formula  symmetry  functional  result
Ni4Be2Zn  I4mm, No. 107  r²SCAN  formation energy -0.32 eV atom⁻¹
cubic ZnS(110)/Cs2PtC2(10-10) heterostructure  -  r2SCAN+rVV10 with HSE06 band edges  hole barrier from ZnS into Cs2PtC2 -3.89 eV; electron barrier from Cs2PtC2 into ZnS -2.00 eV